Formula; System; Functional; Remark; Result
antipolar Pbca phase of HfO₂ with La and Nb substituted on 6.25% and 6.25% of the cation sites, respectively; polar-phase (001) in-plane lattice, ε∥ = +2%, this phase in its lowest-energy epitaxial orientation, single quasirandom Hf₂₈La₂Nb₂O₆₄ supercell; r2SCAN+rVV10; -; "effective coordination number of lanthanum 6.8; mean bond length around La 2.388 Å; effective coordination number of hafnium 6.7; mean bond length around Hf 2.150 Å; effective coordination number of niobium 6.6; mean bond length around Nb 2.064 Å"
SrZrO₃ in the perovskite structure with 1 Zn and 2 La substituting for Zr and Sr, respectively, per 8 f.u.; lowest-energy config. found, stress σ = 0, s.g. P1; r2SCAN+rVV10; not checked against measurements; "La effective coordination number 7.3; Δr_max(La) from the ideal site 0.37 Å; mean bond distance around Zr 2.095 Å; d_min of Zr bonds 2.024 Å; Zr effective coordination number 6; Δr_max(Zr) from the ideal site 0.04 Å"
La:Hf₀.₅Zr₀.₅O₂ in the antipolar Pbca phase, 12.5 cation% La, with compensating V_O on 3.12% of O sites; polar-phase (111) in-plane lattice, ε∥ = +2%, this phase in its lowest-energy epitaxial orientation, single quasirandom Hf₁₄Zr₁₄La₄O₆₂ supercell; r2SCAN+rVV10; -; "effective coordination number of lanthanum 7.2; mean bond length around La 2.446 Å; effective coordination number of hafnium 6.5; mean bond length around Hf 2.141 Å; effective coordination number of zirconium 6.4; mean bond length around Zr 2.149 Å"